## Sc$_3$ZrO (space group R3m), spin-orbit: if heavy
r2SCAN meta-GGA results
electrical resistivity of a square nanowire 8 nm wide at 300 K (r2SCAN, with any SOC correction): 118.5 uOhm cm

## NiTi$_2$O$_5$ (space group C2/c)
r²SCAN+U results
remark: without scattering by spins
BTE-calculated LTC along the a axis at 300 K using r2SCAN+U: 8.26 W/mK
b-axis κ$_L$ at 300 K from the phonon BTE with r2SCAN+U: 8.35 W/mK
κ$_L$ along c at 300 K (r2SCAN+U, phonon BTE): 9.47 W/mK
r2SCAN+U Boltzmann-transport lattice thermal conductivity κ$_l$ along the highest-κ direction at 300 K: 9.47 W/mK
average lattice thermal conductivity of the isotopically pure crystal at 300 K (BTE, r2SCAN+U): 8.71 W/mK

## 2H delafossite silver cobalt oxide, temperature: 300
Boltzmann equation in the hybrid HSE06 results
HSE06-BTE ⟨κ$_l$⟩ at 300 K: 81.93 W/mK
HSE06 Boltzmann-transport lattice thermal conductivity κ$_l$ along the poorest-conducting direction at 300 K: 46.36 W/mK
κ$_L$,max/κ$_L$,min at 300 K (HSE06, BTE): 2.15
phonon ⟨Γ/ω⟩ at 300 K (HSE06, BTE): 0.39 %
fractional contribution of the wave-like channel to κ$_{ph}$ at T = 300 K (BTE, HSE06 force constants): 0.08 %

## Cu$_2$NiO$_3$ (space group Pmmn)
Boltzmann equation in r²SCAN+U results
remark: without scattering by spins
lattice thermal conductivity anisotropy κ$_{max}$/κ$_{min}$ at 300 K (r2SCAN+U, BTE): 1.64
smallest principal value of the lattice thermal conductivity tensor at 300 K from the Boltzmann transport equation with r²SCAN+U: 14.59 W/mK
orientation-averaged phonon thermal conductivity at T = 300 K from r²SCAN+U Boltzmann transport calculations: 19.45 W/mK

## ThPtSi (space group P$\bar{6}$m2)
r2SCAN meta-GGA results
magnetization M: 0.00 Bohr magnetons per atom

## SrIr$_3$Ga$_2$ (space group P6/mmm)
r²SCAN, for the best-conducting or the mean polarisation results
remark: above a zero of ε1 at 5.15 eV that is too damped to count
lowest plasmon energy ħω_p (highest-conductivity or averaged polarization): 14.37 eV

## Ba3Ir(CN)3 (space group P63/m)
G0W0 with spin-orbit coupling results
theoretical energy band gap: 1.50 eV

## AlTe (space group P63/mmc)
full matrix elements in PBEsol, on HSE06's bands results
hole mobility calculated with full matrix elements: 190 cm² V⁻¹ s⁻¹

## SrCa$_2$Ag$_4$ (space group Immm)
phonons alone in r²SCAN, at 300 K results
electron MFP at 300 K (r²SCAN, incl. SOC correction if any): 14.5 nm
r2SCAN electron-phonon resistivity at 300 K, SOC-corrected where applicable: 13.84 uOhm cm

## NiAs-type VP (space group P63/mmc)
r2SCAN meta-GGA results
formation energy: -0.92 eV per atom
measured: formation enthalpy = -255.2 kJ/mol (298 K, relative to red phosphorus)

## SrPd$_3$O$_4$ (space group Pm$\bar{3}$n)
r2SCAN meta-GGA results
modulus of rigidity (G): 71 GPa
elastic modulus: 187 GPa

## rhombohedral lanthanum tungsten nitride, temperature: 300
GGA-PBEsol results
κ$_L$ in the highest-conductivity direction (BTE, PBEsol, 300 K): 6.44 W/mK
κ$_l$,avg (300 K, isotopically pure, BTE, PBEsol): 6.40 W/mK
proportion of heat-carrying phonon scattering caused by 4-phonon interactions at 300 K (Peierls-Boltzmann equation, DFT-PBEsol): 5.9 %
phonon mean free path at 50% cumulative lattice thermal conductivity at 300 K (BTE, PBEsol): 10.2 nm
lattice thermal conductivity along the a axis at 300 K from the Boltzmann transport equation with the PBEsol functional: 6.44 W/mK
κ$_{ph}$,b (300 K, PBEsol BTE): 6.44 W/mK

## SrSnO$_3$ (strontium stannate) (space group R$\bar{3}$)
r2SCAN meta-GGA results
calculated density: 5.74 g/cm^3
energy relative to the most stable decomposition products: 64 meV/atom
E$_{coh}$: 5.13 eV per atom
measured: SrSnO3 (perovskite, Pnma): density = 6.434 g/cm³ (from unit-cell volume)

## Pd4AuB (space group C2/c)
r2SCAN meta-GGA results
calculated density: 12.28 g/cm^3
energy relative to the most stable decomposition products: -4 meV/atom
E$_{coh}$: 4.57 eV per atom
density of states at the Fermi level: 0.30 per eV per atom

## Sr3AgZn (space group P21/m), (10-1) surface
r2SCAN meta-GGA results
work function Φ: 2.76 eV

## rock-salt indium monotelluride
r2SCAN meta-GGA results
K$_0$: 46 GPa
measured: bulk modulus = 69.7 GPa (6-coordinate)